Calculations on a Sr-for-In substitution in InAl<sub>3</sub>P<sub>4</sub> (P-43m, no. 215) (an ordered alloy) with r2SCAN yield a Bader charge of the Sr atom (defect charge +2) of 1.48 e and a Bader charge of the Sr atom (defect charge -1) of 1.41 e.
With r²SCAN on HSE06 geometries, we obtain for a substitutional Cd impurity in α-germanium (at the measured lattice, charge 0, spin 1, about C3v symmetry) (remark: probably depends on the cell's size; sensitive to the k-mesh) a net spin on all the Cd atoms of 0.14 electrons and a net spin on all the Ge atoms of 1.86 electrons.